Crystal & Space group & Case & Theory & Calculated band gap [eV] \\
\hline
Cr$_{2}$MoGe & Ama2 & at 3 GPa & rMS-RPBEl & 0.00 \\